Computed values

At the r2SCAN level, the (0001) surface of LiInP (P63/mmc) shows a γ_surf of 0.40 J/m2. According to PBEsol, the (10-10) surface of Y2InZrN2 (P63/mmc) has a γ_surf of 1.30 J/m2.